Simulation summary

We ran PBEsol on the (110) facet of Fe₃Sn [Fm3̄m, #225] (film 6.3 angstroms in thickness) and found that its net spin moment is 1.83 Bohr magnetons per atom.